DFT results

Mn(SO4)(OH)·2H2O (#14)
functional: r²SCAN+U+rVV10 shifted to the HSE06 gap
refractive index at long wavelengths: 1.71
electronic permittivity: 2.91
refractive index at 589 nm: 1.76
birefringence at long wavelengths: 0.155
birefringence at 589 nm: 0.237
onset of direct absorption at 1 per μm: 2.68 eV

SrZn2Ga2 (I4/mmm)
functional: r²SCAN
resistivity times mean free path along worst axis: 15.1 ×10⁻¹⁶ Ω m²

SrCu11 (I41/amd)
functional: r²SCAN
absorption of a small sphere in water (400 to 700 nm): 24 μm²/μm³
absorption of a small sphere in water (700 to 1350 nm): 2.4 μm²/μm³

intermetallic SrPt2Al3 (#12)
functional: r²SCAN
mean Bader basin volume (Sr): 17.6 Å³
mean Bader basin volume (Pt): 35.2 Å³
mean Bader basin volume (Al): 8.8 Å³

intermetallic FeCo5Ga6 (#71)
functional: r²SCAN
resistivity times mean free path along worst axis: 26.7 ×10⁻¹⁶ Ω m²

KMgPuBr6 (P-31c)
functional: r²SCAN+rVV10
magnetisation: 0.19 T

lanthanum niobium vanadium oxide LaNbVO6 (#5)
functional: r²SCAN+U
effective density of valence states at 300 K: 1.4e+21 per cm³
distance to the next valence band of its spin: 1.52 eV
distance to the valence top of the other spin: 1.53 eV

ordered K2.5Na0.5S2O6Cl (#128)
functional: HSE06
calculated band gap: 7.12 eV

rubidium silver iron fluoride Rb3Ag2FeF9 (#164)
functional: r²SCAN+U
plasma frequency: 0.81 eV
rms Fermi velocity: 1.49 ×10⁵ m/s
resistivity times mean free path: 124 ×10⁻¹⁶ Ω m²
lowest plasma frequency: 0.57 eV
highest plasma frequency: 0.91 eV
resistivity times mean free path along best axis: 105 ×10⁻¹⁶ Ω m²

Na2SeS (P-6m2)
functional: r²SCAN
distance to the next valence band: 0.00 eV

KNbO(P2O7) (P21/c)
functional: r²SCAN shifted to the HSE06 gap
refractive index at 589 nm (along b): 1.66
refractive index at 589 nm (at 12° from a): 1.68
refractive index at 589 nm (at 11° from c): 1.72

MgAl2 (P63/mmc)
functional: r²SCAN
unscreened plasma energy of free electrons: 6.20 eV
least unscreened plasma energy over polarisations: 6.01 eV
lowest plasmon: 14.18 eV
plasmonic quality −ε1/ε2 at 633 nm: 1.6
sunlight absorbed by an opaque piece: 14 %
daylight through a 10 nm film: 12 %

Tm2Au2In (P4/mbm)
functional: r²SCAN
interband ε2 (3 eV): 12
interband ε2 (5 eV): 5.1

Li4BH10N3 (#199)
functional: r²SCAN
mean Bader basin volume (Li): 3.3 Å³
mean Bader basin volume (B): 3.6 Å³
mean Bader basin volume (N): 19.6 Å³
mean Bader basin volume (H): 6.8 Å³

TaCrMnGa (F-43m)
functional: r²SCAN
colour CIELAB (L*): 79
colour CIELAB (a*): -1
colour CIELAB (b*): -2
colour CIELAB (C*): 2

PN2H (P2/c)
functional: r²SCAN
energy above hull: 9 meV/atom
cohesive energy: 4.29 eV/atom
density: 2.67 g/cm³